DFT results

1. hydroxylated monoclinic HfO2(001), with 7.6 bridging OH per nm², reaction O-H* + InMe3 → O-InMe2* + CH4 (first ligand exchange), 1.06 nm² cell: rev-vdW-DF2//r²SCAN+rVV10 (remark: not checked against measurements) adsorption energy before reaction (negative if bound) -0.96 eV, reaction energy (from the separated reactants to the separated products) -1.93 eV, reaction energy (from the separated reactants to the adsorbed products, before desorption) -2.13 eV, desorption energy of the gaseous product 0.21 eV